DFT results

| compound | symmetry | system | method | remark | E_surf [J/m^2] |
|---|---|---|---|---|---|
| Zr3C | R-3m | (11-20) surface, 9.7 Å film | HSE06 | doubtful: it includes the strain energy of another functional's geometry | 2.16 |
| orthorhombic Ti₂Rh | Cmcm | (001) face, 4.3 Å film | r2SCAN | - | 1.97 |
| UCuBi2 | P4/nmm | (100) surface, 6.8 Å film | PET-OMat-S (machine-learned potential) | not the ground state | 0.68 |
| hexagonal ZrCoZn | P6̄2m | (101̄0) face, 17.6 Å film | r2SCAN | - | 2.01 |
| trigonal MoCo₃Si₅ | P3m1 | (112̄0) face, 3.8 Å film | r2SCAN | - | 2.16 |
| orthorhombic TaMoO₄ | Cmmm | (100) face, 10.4 Å film | HISS | doubtful: it includes the strain energy of another functional's geometry | 0.82 |
| tetragonal Mg₈Bi | I4/mmm | (110) face, 13.7 Å film | HSEsol+SOC | doubtful: it includes the strain energy of another functional's geometry | 0.79 |
| monoclinic VTaO₄ | P2₁/c | (001) face, 5.0 Å film | r2SCAN | - | 1.38 |
| KNaPdSe2 | Cmc21 | (110) surface, 14.3 Å film | BEEF-vdW | doubtful: it includes the strain energy of another functional's geometry | 0.74 |
| orthorhombic MoCoNi₂Si₅ | Imm2 | (100) face, 5.7 Å film | r2SCAN | - | 1.78 |
| tetragonal V₆Ga₂C | I4/mmm | (101) face, 8.8 Å film | LDA | doubtful: it includes the strain energy of another functional's geometry | 2.71 |
| BaFeRhAs2 | I-4m2 | (100) surface, 4.0 Å film | r2SCAN | - | 0.81 |
| tetragonal YTi₂Al₄ | I4/mmm | (100) face, 3.4 Å film | rMS-RPBEl | doubtful: it includes the strain energy of another functional's geometry | 1.76 |
| orthorhombic HgZn₂S₂Te | Imm2 | (100) face, 6.0 Å film | HSE06 | - | 0.27 |
| Sc4Rh3Cu | P4/mmm | (110) surface, 11.2 Å film | r2SCAN | - | 1.65 |
| hexagonal Hf₂GaN | P6₃/mmc | (101̄0) face, 11.0 Å film | PET-MAD-S 1.6 (machine-learned potential) | - | 2.57 |